First-principles data

formula & space group & method & shortest Y–In distance [Å] & nearest-neighbour Ca–Ca distance [Å] & nearest-neighbour Y–Y distance [Å] \\
\hline
hexagonal CaY5In3 & No. 193 & r²SCAN & 3.10 & 3.41 & 3.41 \\